trisodium bismuthide (P-3c1, trigonal); r²SCAN+rVV10; in-plane (ab) electron effective mass: 0.048 m₀; electron mass parallel to the c-axis: 0.070 m₀
MnP2O7 (P-1); r²SCAN+U; electron effective mass at 8° from [1−11]: 0.71 m₀; effective electron mass at 25° to the a direction: 4.7 m₀; electron effective mass at 15° from [111]: 21 m₀
NiMn2O6 (C2/m, monoclinic); r²SCAN+U+rVV10; electron mass parallel to the c-axis: 1.5 m₀; me* (⊥ bc): 1.6 m₀; electron effective mass along [010]: 1.6 m₀
RbURuO6 (Imma, orthorhombic); r2SCAN; electron mass parallel to the c-axis: 2.7 m₀; electron mass parallel to the a-axis: 3.4 m₀; electron effective mass along [010]: 4.3 m₀
CsEuI3 (P4/mbm, tetragonal); r²SCAN+rVV10; in-plane (ab) electron effective mass: 0.77 m₀; electron mass parallel to the c-axis: 0.45 m₀
K(NH3)2I (C2/c, monoclinic); r²SCAN+rVV10; effective mass of electrons at an angle of 2° to the crystallographic c axis: 0.36 m₀; electron effective mass along [010]: 0.41 m₀; me* at 2° from the (100) plane normal: 0.45 m₀
Rb2GeTeSe2 (C2/m, monoclinic); r²SCAN+rVV10; electron effective mass along [010]: 0.82 m₀; me* (3° from c*): 0.89 m₀; effective electron mass at 3° to the a direction: 1.4 m₀
TbScO3 (Pnma); r2SCAN; electron effective mass along [010]: 1.7 m₀; electron mass parallel to the a-axis: 3.1 m₀; electron mass parallel to the c-axis: 5.0 m₀
C6H10S (C2/c, monoclinic); r²SCAN+rVV10; electron effective mass along [010]: 0.78 m₀; electron effective mass at 9° from [10−1]: 1.4 m₀; electron effective mass at 25° from [101]: 2.4 m₀
Rb2TiCl4F2 (C2/m); r²SCAN+rVV10; electron effective mass along [010]: 2.7 m₀; me* (2° from c*): 2.8 m₀; effective electron mass at 2° to the a direction: 42 m₀
fayalite (iron(II) orthosilicate); r²SCAN+U; electron effective mass along [010]: 1.2 m₀; electron mass parallel to the c-axis: 2.4 m₀; electron mass parallel to the a-axis: 5.7 m₀
GeSeS (P2_1/c, monoclinic); r²SCAN+rVV10; me* (⊥ bc): 0.42 m₀; electron effective mass along [010]: 0.90 m₀; electron mass parallel to the c-axis: 0.91 m₀
C10H8Br4CdN2 (P21/c); r²SCAN+rVV10; electron effective mass at 2° from [101]: 4.1 m₀; me* at 21° from the (100) plane normal: 4.3 m₀
MnScInS3 (Cmcm); r2SCAN; electron mass parallel to the a-axis: 0.94 m₀; electron mass parallel to the c-axis: 1.4 m₀; electron effective mass along [010]: 2.0 m₀
rhodium bromide (P-31c, trigonal); r²SCAN+rVV10; in-plane (ab) electron effective mass: 4.2 m₀; electron mass parallel to the c-axis: 1.7 m₀
FrClF4 (Immm); r2SCAN; electron mass parallel to the a-axis: 6.8 m₀; electron mass parallel to the c-axis: 23 m₀